First-principles data

r2SCAN+rVV10 gives the reaction [C4H9N]H* + HfCl4 → [C4H9N]HfCl3* + HCl at a full inhibitor layer of butylamine (bound by BuNH2 → C4H10N* + ½ H2; 2.5 per nm²) on pristine Ru(0001) (in-plane cell area 1.57 nm²) (remark: not checked against measurements; the separated products may be too high) a ΔE, separated reactants → separated products of 1.38 eV.